Q: What does r2SCAN+rVV10 give for an isolated Mn adatom on Ag(111) under 3% biaxial compressive strain?
A: The d_min(adatom–Ag) at the lowest-energy adsorption site is 2.68 Å, the vertical distance above the outermost atom of the clean surface, at the minimum-energy site is 2.10 Å, the Bader charge in the ground-state adsorption site is 0.56 e, the adatom local spin magnetic moment, magnitude, by Hirshfeld analysis at the energetically most favourable site is 5.07 Bohr magnetons and the ΔE_hcp-fcc is 0.009 eV.